{"formula": "MgCdZnO3", "sg": "Cm", "xc": "DFT-r2SCAN", "remark": "doubtful", "m_h* (harmonic average over directions) [mₑ]": 0.722}
{"formula": "PbSbNO2", "sg": "Ima2, orthorhombic", "xc": "DFT-PBEsol", "remark": "doubtful: the gap is so narrow that the bands may be inverted", "m_h* (harmonic average over directions) [mₑ]": 0.596}